Simulation summary

GeSi3 [Pmn21, no. 31] by GGA-PBEsol -> a-axis lattice constant 3.890 Å, b 7.774 Å, c-axis lattice parameter 5.494 Å